Calculated properties

Q: What does GGA-PBEsol give for Hf2Zr2NbN5 (Imm2)?
A: The formation energy from the elements is -1.76 eV per atom.

Q: What does PET-OMat-S (machine-learned potential) give for Mn4Pd5Ag (P4/mmm) (remark: not the ground state)?
A: The formation energy from the elements is -0.21 eV per atom.

Q: What does r²SCAN give for In3Ga2N2Sb3 (C2)?
A: The formation energy from the elements is -0.08 eV per atom.

Task: estimate the HSE result for Ca2LaCu4Ga2 (C2/m) (remark: doubtful: it includes the strain energy of another functional's geometry).
Answer: formation energy from the elements -0.31 eV per atom

Q: What does GGA-PBEsol give for Sr3CaFePtO8 (Amm2)?
A: The formation energy from the elements is -2.16 eV per atom.

Q: What does r²SCAN give for Mg8SiGe3O16 (Pm)?
A: The formation energy from the elements is -2.73 eV per atom.

Task: estimate the vdW-DF3-opt1 result for Tl2HgSnTe4 (I-42m).
Answer: formation energy from the elements -0.21 eV per atom

Task: estimate the PET-OMat-S (machine-learned potential) result for Ba5Mg (C2/m).
Answer: formation energy from the elements 0.01 eV per atom

Task: estimate the HSE result for AlB2As3 (I-4m2) (remark: doubtful: it includes the strain energy of another functional's geometry).
Answer: formation energy from the elements -0.11 eV per atom

Task: estimate the r2SCAN+D3(BJ) result for Sc6Pd2GaSn3 (I4mm).
Answer: formation energy from the elements -0.73 eV per atom

Task: estimate the SevenNet-0 (machine-learned potential) result for Cd4AlGa3As4S4 (R3m).
Answer: formation energy from the elements -0.51 eV per atom

Q: What does vdW-DF-cx give for KLiHgF6 (P312)?
A: The formation energy from the elements is -1.90 eV per atom.

Task: estimate the PET-OMat-S (machine-learned potential) result for Hf2MnIn (P4/mmm).
Answer: formation energy from the elements -0.19 eV per atom

Q: What does MACE-MPA-0 (machine-learned potential) give for Ag2Cu3Al (P2/m)?
A: The formation energy from the elements is -0.02 eV per atom.

Task: estimate the PET-OMat-S (machine-learned potential) result for Cr3WMo2C6 (P3m1).
Answer: formation energy from the elements -0.09 eV per atom

Task: estimate the GGA-PBEsol result for VCr8 (I4/mmm).
Answer: formation energy from the elements -0.04 eV per atom

Q: What does HSE give for Ti2Pt2GeSi (R3m)?
A: The formation energy from the elements is -1.08 eV per atom.

Task: estimate the r²SCAN result for Co2Ag5Al (P4mm).
Answer: formation energy from the elements 0.13 eV per atom

Q: What does GGA-PBEsol give for Zr2Ge (P-62m)?
A: The formation energy from the elements is -0.77 eV per atom.

Q: What does GGA-PBEsol give for Mg2SeTe (P4/mmm)?
A: The formation energy from the elements is -0.99 eV per atom.

Q: What does r²SCAN give for Ir2NiO6 (P4_2/mnm) (remark: doubtful: it includes the strain energy of another functional's geometry)?
A: The formation energy from the elements is -0.97 eV per atom.

Task: estimate the HSE result for Y2Sc4P2As3Sb (Cm).
Answer: formation energy from the elements -1.57 eV per atom

Q: What does GGA-PBEsol give for MgPd3Au3 (P6_3/m)?
A: The formation energy from the elements is -0.32 eV per atom.

Q: What does r2SCAN+rVV10 give for IrI3 (iridium(III) iodide) (C2/m)?
A: The formation energy from the elements is -0.50 eV per atom.